First-principles data

Within r²SCAN+U+rVV10, TlCrSn<sub>2</sub>Cl<sub>8</sub> (P-1) is found to have a magnetization M of 0.25 μ_B/atom.